DFT results

Within LAK, ordered Ca0.5Sr0.5NbO3 in P4/mmm (remark: doubtful: it includes the strain energy of another functional's geometry) is found to have an energy of formation of -2.9 eV per atom.